crystal  space group  system  theory  calculated maximum bandgap in the neighbourhood of the Fermi energy [eV]  calculated E_gap (HOMO-LUMO) [eV]
orthorhombic Ga7PAs4Sb2  Imm2, No. 44  Si-on-As substitution (SiAs) (site 4 of 4), 1 in 8  r2SCAN+SOC  0.467  0.000